Q: What does r2SCAN + spin-orbit coupling give for Co3 Cr2 Ni3 [Pmmm]?
A: The magnetic anisotropy constant is 0.38 MJ/m³ and the magnetic anisotropy energy is 0.042 meV per magnetic atom.

Task: estimate the r2SCAN + spin-orbit coupling result for Fe2 Ir9 Ru1 [P4/mmm].
Answer: magnetic anisotropy constant 0.21 MJ/m³ and magnetic anisotropy energy 0.11 meV per magnetic atom